First-principles data

r2SCAN+rVV10 predicts that CuLaP$_2$Se$_6$ monolayer, CuInP$_2$S$_6$ structure type (uniform polarization reversal at fixed lattice, starting with the dipole pointing up, s is the path length over all atoms) (remark: not checked against measurements) has a V(top vacuum) − V(bottom vacuum) at s = 0.27 Å of 0.03 V, a V(top vacuum) − V(bottom vacuum) at s = 0.55 Å of 0.02 V, a V(top vacuum) − V(bottom vacuum) at s = 0.86 Å of -0.02 V, a V(top vacuum) − V(bottom vacuum) at s = 1.18 Å of -0.04 V, a V(top vacuum) − V(bottom vacuum) at s = 1.46 Å of -0.05 V and a V(top vacuum) − V(bottom vacuum) at s = 1.74 Å of 0.00 V.